Computed values

mBEEF predicts that the La2Pd6Sn (10-11) surface (space group P-3m1, trigonal) (3.9 Å thick) (remark: doubtful: it includes the strain energy of another functional's geometry) has a surface energy γ of 0.98 J/m^2.

GGA-PBEsol gives the HfTi3Mn2 (101) surface (space group P4/mmm, tetragonal) (8.6 Å thick) a surface energy γ of 2.28 J/m^2.

HSE gives the MnFe6Al5 (010) surface (space group Cmmm, orthorhombic) (6.0 Å thick) (remark: doubtful: it includes the strain energy of another functional's geometry) a surface energy γ of 1.31 J/m^2.

mBEEF gives the (110) surface of CdSnBi2 (space group I-42d) (7.1 Å film) (remark: doubtful: it includes the strain energy of another functional's geometry) a surface energy γ of 0.37 J/m^2.

vdW-DF2 gives the HfPtAl (10-10) surface (space group P-62m, hexagonal) (6.1 Å thick) (remark: doubtful: it includes the strain energy of another functional's geometry) a surface energy γ of 1.64 J/m^2.

SevenNet-l3i5 (machine-learned potential) predicts that the Zn4Al3 (0001) surface (space group P63/m, hexagonal) (6.9 Å thick) has a surface energy γ of 0.49 J/m^2.

GGA-PBEsol predicts that the AgCu9 (100) surface (space group C2/m, monoclinic) (12.1 Å thick) has a surface energy γ of 1.92 J/m^2.

EAM (force field) gives the (100) surface of MgPd8 (space group I4/mmm) (12.4 Å film) a surface energy γ of 1.75 J/m^2.